Simulation summary

| Formula | Symmetry | Theory | Volume [Å³ per atom] |
|---|---|---|---|
| SrCa3Ga4Al2O12(O2) | Cm, #8 | HSE06 | 15.6 |